Simulation summary

Task: estimate the HSE06 result for NbAlBa2O6 (No. 123).
Answer: computed bandgap energy 1.77 eV

Q: What does PET-OMAD-S (machine-learned potential) give for CuRhIrTi (No. 216)?
A: The lowest zone-center optical phonon frequency (negative if imaginary) is 163.1 cm-1.

Task: estimate the HSE06 result for Li5GaO4 (P2/m).
Answer: computed minimum direct band gap 5.737 eV

Q: What does r2SCAN give for HgCdTe2 (No. 115)?
A: The direction-averaged lattice contribution to the thermal conductivity at 300 K is 1.294 W/m-K, the κph(300 K) perpendicular to the c axis is 1.356 W/m-K and the average lattice thermal conductivity of the isotopically pure crystal at 300 K is 1.298 W/m-K.

Q: What does r2SCAN give for Al2InNP2 (No. 44)?
A: The a-axis lattice constant is 3.769 Å, the b is 11.06 Å, the lattice parameter c is 5.256 Å, the mass density is 3.710 g/cm3, the average nearest-neighbor distance is 2.098 Å and the shortest bond length from P to its first coordination sphere is 2.352 Å.

Task: estimate the HISS result for FeBa2O3 (No. 71) (remark: doubtful: it relaxed to a cell whose proportions differ from the given one's by over 8%).
Answer: computed bandgap energy 1.78 eV

Q: What does vdW-DF3-opt1 give for CuTa2 (No. 69)?
A: The mean density of states in a window of roughly ±0.2 eV centred on EF is 0.704 states/eV per atom and the mean Fermi velocity ⟨vF⟩ is 4.754 10⁵ m/s.

Q: What does PET-OMat-S (machine-learned potential) give for MoCr2Al (Fm-3m)?
A: The atomic volume is 13.7 Å3/atom.